Computed values

Formula & Space group & System & Functional & Remark & Result \\
\hline
AuCu5Cl6 & P3m1 & - & PBEsol & doubtful: the gap is so narrow that the bands may be crossed or inverted & calculated energy gap 0.09 eV \\
CdZnTe$_2$ & Pmm2, no. 25 & - & PET-MAD-S 1.6 (machine-learned potential) & - & average volume per atom 31.7 A^3/atom \\
Cu$_4$O$_2$SeS & P2, no. 3 & -2.25% (001) biaxial strain & PBEsol & - & electronic DOS in a window of about ±0.2 eV centered on the Fermi energy 0.424 states/eV per atom; E$_{strained}$ − E$_{unstrained}$ 5.705 meV per atom \\
RuPtNi$_2$Al$_4$ & R$\bar{3}$m, no. 166 & - & PBE & - & mass density 8.189 g/cc; average nearest-neighbor distance 2.540 Å; lattice constant a 4.196 Å; unit cell dimension c 20.80 Å; average distance from the Pt site to its 8 nearest neighbors 2.600 Å \\
MgZrBi$_2$ & R$\bar{3}$m, no. 166 & +0.5% strain applied along the [0001] axis & r2SCAN & - & electronic DOS in a window of about ±0.2 eV centered on the Fermi energy 0.346 states/eV per atom; ⟨v$_F$⟩ 5.258 10⁵ m/s \\
Cd2ZnSSe2 & I-4m2 & - & PBE & - & E$_{form}$ -0.66 eV/atom \\
HfTiZr$_2$O$_8$ & P$\bar{4}$2m, no. 111 & +1.5% strain applied along the [001] axis & r2SCAN & doubtful & CBM effective mass 2.38 m_e \\
Zn$_2$SSe & R3m, no. 160 & - & LDA & - & average volume per atom 20.2 A^3/atom \\